Computed values

| compound | space group | case | method | remark | work function Φ [eV] |
|---|---|---|---|---|---|
| PdAg3 | - | (100) film, about 10 Å thick | PBEsol | - | 4.62 |
| CsZrBr₃ | P6₃/mmc, no. 194 | (101̄0) surface, 20.7 Å film | WC | - | 2.47 |
| TiSi | - | film, in (100) orientation,, about 7 Å thick, with Zr for the outermost Ti | PBEsol | - | 3.61 |
| 3R-CaSi₂ | R3̄m, no. 166 | (112̄0) surface, 3.8 Å film | r2SCAN | - | 3.02 |
| SbRhS₄ | - | substitutional Bi impurity at the S site (BiS) (next to 3 Rh) in a sheet, 12.5% Bi | PBE | doubtful | 5.24 |
| LiAl3 | - | (100) film, about 10 Å thick, with Mg for the outermost Al | PW91 | - | 3.85 |
| InSbSeTe2 | R3m | sheet, 3 layers | PBEsol | doubtful | 4.39 |
| HfRu | - | (110) film, about 9 Å thick, with Ti for the outermost Hf | PBE+SOC | - | 4.04 |
| rock-salt YSb | Fm3̄m, no. 225 | (110) surface, 13.0 Å film | PBEsol | - | 4.00 |
| Fe6AlAsN2 | I-42m | (100) surface, 5.2 Å film | PBE | - | 4.30 |
| MgIn2 | C2/m | (010) surface, 6.5 Å film | PBEsol | - | 4.03 |
| Y₃Sc₂InN₆ | - | film, in (010) orientation,, about 7 Å thick ({110} on the underlying tetragonal axes), with Ga for the outermost Y | AM05 | - | 4.61 |